First-principles data

| crystal | space group | case | method | remark | result |
|---|---|---|---|---|---|
| GeSSe | I2₁2₁2₁, orthorhombic | - | mTASK | doubtful | hole mass (harmonic mean over directions) 0.734 m_e |
| Ag₂HfBr₄Cl₂ | C2/m, monoclinic | - | HSE06+BSE | - | binding energy of the lowest direct exciton 0.982 eV; energy of the lowest bright exciton 2.638 eV |
| KRbLaYTe2S2 | P2/m | - | DFT (r2SCAN) | - | mean distance from Te to its 6 nearest neighbours 3.257 Å; mean distance from S to its 6 nearest neighbours 3.296 Å |
| Ca4PbTe5 | I4/mmm | - | PET-OMAD-S (machine-learned potential) | without LO-TO splitting | top optical phonon 187 cm⁻¹ |
| Zn₂InPN₄ | Pmn2₁, orthorhombic | - | DFT (r2SCAN) | - | static permittivity 10.8 |
| Cu₂AsTe | P-6m2, hexagonal | keeping the Pd₂AsTe lattice | DFT (PBEsol) | - | resistivity times mean free path, ρλ (in the basal plane) 9.846 10⁻¹⁶ Ω m²; resistivity times mean free path, ρλ (along c) 6.553 10⁻¹⁶ Ω m² |
| gold chloride (AuCl) | I4₁/amd, tetragonal | +3% equibiaxial strain in (001) | DFT (PBEsol) | - | lowest optical phonon at the zone centre (negative if imaginary) 27.46 cm⁻¹ |
| intermetallic Pd₇Hg | Fm-3m, cubic | - | DFT (PBEsol) | - | lowest optical phonon at the zone centre (negative if imaginary) 83.93 cm⁻¹ |
| Sr4As2ClBr | P2/m | +2% biaxial strain in the (100) plane, other dimensions held | EV93 | - | mean electronic relative permittivity 5.017; long-wavelength refractive index (mean over directions) 2.240 |
| intermetallic Ta₂NbV₂ | Amm2, orthorhombic | - | DFT-LDA | - | density of states within about 0.4 eV of the Fermi level 1.506 states/eV per atom |
| K₄InI₃Br₂ | C2/m, monoclinic | uniaxial strain ∥ [010]: +1% | DFT (PBEsol) | - | volume 39.7 Å³ per atom |
| Ga3P2As | P3m1 | -3% biaxial strain in the (0001) plane | r2SCAN-L | - | energy relative to the unstrained cell 25.24 meV/atom; mean in-plane stress, positive in tension -6.390 GPa |
| scandium hafnium gallium carbide (Sc₃HfGa₂C₂) | P3m1, trigonal | - | LAK | - | energy of formation -0.66 eV per atom |
| VSi₅C₆ | P3m1, trigonal | - | DFT (PBEsol) | - | density of states within about 0.4 eV of the Fermi level 0.191 states/eV per atom; spin polarisation near the Fermi level 12.42 %; shear modulus (Hill average) 143.3 GPa; Young's modulus (Hill average) 352.3 GPa; elastic constant C11 459.0 GPa; elastic constant C12 119.6 GPa |
| cobalt indium germanide (Co₂In₂Ge) | P-3m1, trigonal | - | TPSS | doubtful: it includes the strain energy of another functional's geometry | energy of formation -0.06 eV per atom |
| Mg2Zn3Te5 | I-4m2 | +1.5% uniaxial strain along [110], other dimensions held | hybrid DFT (HSE06) | - | calculated band gap 2.39 eV |